r2SCAN predicts that BaMgO$_2$ [P3$_1$21, no. 152] (300 K) has a lattice thermal conductivity of 4.3 W/mK, a k$_L$ (no isotope scattering) of 4.3 W/mK, a κ$_{ph}$ with boundary scattering for 100 nm grains of 2.6 W/mK, a phonon thermal diffusivity of 2.1 mm²/s, a constant-volume heat capacity of 2.01 MJ/(m³ K) and a specific-heat-weighted anharmonic phonon linewidth in percent of frequency of 2.3.
r2SCAN gives Ca$_3$Cu$_2$Zn$_2$P$_4$ [P$\bar{3}$m1, no. 164] (300 K) a lattice thermal conductivity of 5.8 W/mK, a k$_L$ (no isotope scattering) of 6.0 W/mK, a κ$_{ph}$ with boundary scattering for 100 nm grains of 3.9 W/mK, a phonon thermal diffusivity of 2.8 mm²/s, a constant-volume heat capacity of 2.05 MJ/(m³ K) and a specific-heat-weighted anharmonic phonon linewidth in percent of frequency of 1.8.
r2SCAN predicts that Ru$_2$Si [Pnma, no. 62] (600 K) (remark: metallic, and in good metals electrons carry most of the heat; by r2SCAN, their part is 19 W/(m K) at 300 K; the lattice part leaves out scattering by electrons, so may be too high) has a κ$_L$ along a of 3.3 W/mK, a lattice thermal conductivity along the b axis of 4.1 W/mK and a LTC along the c-axis of 4.5 W/mK.
r2SCAN predicts that Ba$_2$P$_2$TeO$_9$ [P$\bar{1}$, no. 2] (300 K) has a κ$_L$ along a of 1.4 W/mK, a lattice thermal conductivity along the b axis of 1.6 W/mK and a LTC along the c-axis of 1.4 W/mK.